Simulation summary

HfFeAl (Cmcm) was studied in r2SCAN, from the Fermi surface, where its average Drude plasma frequency equals 2.01 eV.
FeCo6Al5 (Cmmm) was studied in r2SCAN, from the Fermi surface, where its average Drude plasma frequency equals 3.52 eV.
Within r2SCAN, from the Fermi surface, Cu4Al3 (R-3) is found to have an average Drude plasma frequency of 6.01 eV.
Fe3Co4Si (I4/mmm) was studied in r2SCAN, from the Fermi surface, where its average Drude plasma frequency equals 5.69 eV.